Computed values

- RbCaScF6 (Imma): r²SCAN nearest neighbours (Sc–F) 2.00 Å, nearest neighbours (Ca–F) 2.21 Å, nearest neighbours (Rb–F) 2.78 Å
- MgFeSnO4 (Imma): r2SCAN+U nearest neighbours (Mg–O) 2.00 Å, nearest neighbours (Sn–O) 2.04 Å, nearest neighbours (Fe–O) 2.13 Å